Simulation summary

Calculations on AgTaO3 (R-3c) with r²SCAN shifted to the HSE06 gap yield a static refractive index n(0) of 2.29, an optical permittivity ε_opt of 5.23, an optical constant n at 589 nm of 2.37, a long-wavelength refractive-index anisotropy of 0.002, a birefringence at 589 nm of 0.001 and a reciprocal dispersive power of 19.
With r²SCAN+U shifted to the HSE06 gap, we obtain for FePbAgF6 (#102) a static refractive index n(0) of 1.67, an optical permittivity ε_opt of 2.78, an optical constant n at 589 nm of 1.70, a long-wavelength refractive-index anisotropy of 0.034, a birefringence at 589 nm of 0.036 and a reciprocal dispersive power of 26.
With r²SCAN+rVV10 shifted to the HSE06 gap, we obtain for Ag2CeFr2Te4 (#12) a static refractive index n(0) of 2.77, an optical permittivity ε_opt of 7.66, an optical constant n at 589 nm of 2.78, a long-wavelength refractive-index anisotropy of 0.437, a birefringence at 589 nm of 0.159 and a direct absorption edge (α = 1 μm⁻¹) of 1.10 eV.
Calculations on PbBiS2F (P4/nmm) with r²SCAN shifted to the HSE06 gap with spin–orbit coupling yield a static refractive index n(0) of 3.85, an optical permittivity ε_opt of 14.9, an optical constant n at 589 nm of 4.19, a long-wavelength refractive-index anisotropy of 1.316, a birefringence at 589 nm of 1.401 and a direct absorption edge (α = 1 μm⁻¹) of 0.84 eV.
Calculations on V2CdCeO8 (#119) with r²SCAN shifted to the HSE06 gap yield a static refractive index n(0) of 2.20, an optical permittivity ε_opt of 4.83, an optical constant n at 589 nm of 2.31, a long-wavelength refractive-index anisotropy of 0.157, a birefringence at 589 nm of 0.174 and a reciprocal dispersive power of 12.
Calculations on DyNa3Cl6 (#14) with r²SCAN+rVV10 shifted to the HSE06 gap yield a static refractive index n(0) of 1.67, an optical permittivity ε_opt of 2.80, an optical constant n at 589 nm of 1.70, a long-wavelength refractive-index anisotropy of 0.007, a birefringence at 589 nm of 0.008 and a reciprocal dispersive power of 44.
With r²SCAN+rVV10 shifted to the HSE06 gap, we obtain for C2H8CdCl3N (P21/c) a static refractive index n(0) of 1.69, an optical permittivity ε_opt of 2.85, an optical constant n at 589 nm of 1.71, a long-wavelength refractive-index anisotropy of 0.036, a birefringence at 589 nm of 0.038 and a reciprocal dispersive power of 44.
With r²SCAN+rVV10 shifted to the HSE06 gap, we obtain for uranyl selenite (UO2(SeO3)) (#11) a static refractive index n(0) of 1.94, an optical permittivity ε_opt of 3.75, an optical constant n at 589 nm of 1.98, a long-wavelength refractive-index anisotropy of 0.057, a birefringence at 589 nm of 0.065 and a reciprocal dispersive power of 31.
Calculations on K4NpO2(SO4)2Cl (P2/c) with r²SCAN shifted to the HSE06 gap yield a static refractive index n(0) of 1.56, an optical permittivity ε_opt of 2.43, an optical constant n at 589 nm of 1.57, a long-wavelength refractive-index anisotropy of 0.092, a birefringence at 589 nm of 0.095 and a reciprocal dispersive power of 74.
Calculations on C12H10CdN2O4 (#98) with r²SCAN+rVV10 shifted to the HSE06 gap yield a static refractive index n(0) of 1.73, an optical permittivity ε_opt of 2.99, an optical constant n at 589 nm of 1.77, a long-wavelength refractive-index anisotropy of 0.250, a birefringence at 589 nm of 0.277 and a reciprocal dispersive power of 27.
With r²SCAN+rVV10 shifted to the HSE06 gap, we obtain for AlAgTeS (#9) a static refractive index n(0) of 2.54, an optical permittivity ε_opt of 6.44, an optical constant n at 589 nm of 2.73, a long-wavelength refractive-index anisotropy of 0.097, a birefringence at 589 nm of 0.118 and a direct absorption edge (α = 1 μm⁻¹) of 2.68 eV.
Calculations on C20H22CdN8O6 (P-1) with r²SCAN+rVV10 shifted to the HSE06 gap yield a static refractive index n(0) of 1.87, an optical permittivity ε_opt of 3.50, an optical constant n at 589 nm of 2.03, a long-wavelength refractive-index anisotropy of 0.680, a birefringence at 589 nm of 1.006 and a direct absorption edge (α = 1 μm⁻¹) of 2.91 eV.